At the rMGGAC level, Na2TeCl2Br4 (I4/m, #87) shows a hole effective mass (harmonic mean over directions) of 1.406 m0.

At the mBEEF level, OsIn3 (P42/mnm, #136) (remark: doubtful) shows a CBM effective mass of 0.63 m0.

At the DFT-PBEsol level, CaSc2O4 (Fd-3m, #227) shows a static k value of 18.

At the DFT-r2SCAN level, ZrScSb (P4/nmm, #129) shows a mean density of states in a window of roughly ±0.4 eV centred on E_F of 0.856 states/eV per atom, a highest Γ-point phonon frequency of the simulation cell of 276.5 cm-1 and a Sc2Sb–Zr2Sb mixing energy (P4/nmm endmembers as reference) of 65.50 meV atom⁻¹.

According to AM05, V2Al5Zn (Cmmm) (remark: doubtful: it includes the strain energy of another functional's geometry) has a VAl3–VZn3 mixing energy (I4/mmm endmembers as reference) of -15.96 meV atom⁻¹.

At the WC level, ScCu5 (P6/mmm) shows a theoretical E_gap of 0.0 eV.

At the DFT (LDA) level, In5SnSb3Te (P1, #1) (remark: doubtful: it includes the strain energy of another functional's geometry) shows a formation energy from the elements of -0.1 eV/atom.

According to rVV10, Sc2CH2 (P-3m1, #164) has a lowest optical phonon frequency at Γ (imaginary shown as negative) of 207.0 cm-1.

At the DFT-PBEsol level, Ca3AsBr3 (Pm-3m, #221) shows a mean atomic volume of 29 Å³/atom.

According to DFT-r2SCAN, InBiSe2 (R3m, #160) has a unit-cell edge length a of 4.188 Å, a cell parameter along the c axis of 23.95 Å, a density of 6.596 g/cm³ and a mean nearest-neighbour (NN) spacing of 2.954 Å.

At the DFT (LDA) level, MoRu (P21/m, #11) (remark: doubtful: it includes the strain energy of another functional's geometry) shows a formation energy from the elements of 0.2 eV/atom.

According to DFT-r2SCAN, Na2InGaH4 (Amm2, #38) (under uniaxial strain of +2.4% in the [001] direction, other dimensions fixed) has a strain energy of 1.203 meV atom⁻¹ and a σ (uniaxial, tension positive) of 0.982 GPa.